Within DFT (r2SCAN), the 24 Ga atoms in InGaZnO4 in the amorphous state (pristine structure from quench run 4) (remark: such values missed their lab check; a learned potential made the glass) is found to have a mean absolute ⁷¹Ga quadrupolar coupling constant C_Q over all sites of 16.1 MHz, a mean gallium-71 quadrupolar coupling magnitude C_Q for the 17 atoms with 4 oxygen nearest neighbours of 17.6 MHz and a mean gallium-71 quadrupolar coupling magnitude C_Q for the 5 atoms with 5 oxygen nearest neighbours of 13.2 MHz.